First-principles data

| crystal | space group | case | functional | remark | surface energy [J/m2] | experiment |
|---|---|---|---|---|---|---|
| wurtzite GaAs | - | (112̄0) surface plane, 8.0 Å thin film | WC | doubtful: it includes the strain energy of another functional's geometry | 0.60 | GaAs (zinc-blende, F-43m): surface energy 0.86 J/m² ((110) face) |
| TiMoC (titanium molybdenum carbide) | P3m1 | (112̄0) surface plane, 4.5 Å thin film | PET-OMat-S (machine-learned potential) | - | 2.92 | - |
| ScTlSe₂ (scandium thallium selenide) | R3̄m | (112̄0) surface plane, 7.8 Å thin film | DFT (PBEsol) | - | 0.53 | - |
| WN₂ (tungsten nitride) | P6̄m2 | (112̄0) surface plane, 7.2 Å thin film | DFT-LDA | doubtful: it includes the strain energy of another functional's geometry | 3.98 | - |
| Zr-Al-Pb compound Zr₄AlPb | P6̄m2 | (112̄0) surface plane, 7.5 Å thin film | DFT (PBEsol) | - | 1.58 | - |
| In₃Al₂P₄As | R3m | (112̄0) surface plane, 6.1 Å thin film | PBEsol+D3(BJ) | doubtful: it includes the strain energy of another functional's geometry | 1.05 | - |
| MnAs (manganese arsenide) | Pnma | (100) surface plane, 10.8 Å thin film | PET-OMat-S (machine-learned potential) | - | 1.60 | - |
| V2HfTa2C5 | Imm2 | (010) surface, 4.4 Å film | DFT (PBE) | - | 1.56 | - |
| wurtzite CdO | P6₃mc | (101̄0) surface plane, 9.4 Å thin film | PBE+D3(BJ) | doubtful: it includes the strain energy of another functional's geometry | 1.08 | CdO (Fm-3m): mean surface energy 0.5 J/m² (rough surface enthalpy from heat of dissolution of powder, heat of solution calorimetry) |
| CSi2 | Imm2 | (100) surface, 8.0 Å film | RPBE | - | 1.50 | - |
| cubic RuTe₂ | - | (001) surface plane, 6.4 Å thin film | SevenNet-0 (machine-learned potential) | - | 0.56 | - |
| MgCdZnTe₃ (magnesium cadmium zinc telluride) | P6₃mc | (101̄0) surface plane, 11.6 Å thin film | PET-OMAD-S (machine-learned potential) | - | 0.25 | - |
| SnSi₂O₆ | C2/c | (001) surface plane, 5.1 Å thin film | DFT-LDA | doubtful: it includes the strain energy of another functional's geometry | 1.80 | - |
| In5P3As2 | I-4m2 | (100) surface, 8.4 Å film | DFT (PBEsol) | - | 0.61 | - |
| ZrGeO4 | I-4m2 | (100) surface, 5.8 Å film | DFT (PBE) | - | 0.66 | - |
| ordered Hf₀.₇₅Zr₀.₂₅N | R3̄m | (112̄0) surface plane, 6.4 Å thin film | DFT-LDA | doubtful: it includes the strain energy of another functional's geometry | 3.38 | - |
| delta-WN | - | (112̄0) surface plane, 8.6 Å thin film | DFT (PBE) | - | 1.67 | - |
| Si₄C₃Ge | Cm | (010) surface plane, 6.4 Å thin film | PET-OMAD-S (machine-learned potential) | - | 1.28 | - |
| ordered Mg₀.₅Zn₀.₅Te | Pmn2₁ | (100) surface plane, 8.9 Å thin film | PW91 | - | 0.27 | - |
| FeSn2 | I4/mcm | (101) surface, 8.1 Å film | DFT-LDA | not the ground state; doubtful: it includes the strain energy of another functional's geometry | 1.15 | - |
| ordered In₀.₅Sc₀.₅N | P3m1 | (112̄0) surface plane, 3.5 Å thin film | AM05 | doubtful: it includes the strain energy of another functional's geometry | 1.38 | - |
| MnP-type NiSi | Pnma | (100) surface plane, 5.2 Å thin film | DFT (PBE) | - | 2.05 | - |
| Mo-Re compound Mo₄Re | C2/m | (100) surface plane, 12.7 Å thin film | DFT (PBE) | doubtful: it includes the strain energy of another functional's geometry | 2.99 | - |
| tetragonal ZrOS | P4/nmm | (100) surface, 10.7 Å film | MACE-MPA-0 (machine-learned potential) | - | 0.73 | - |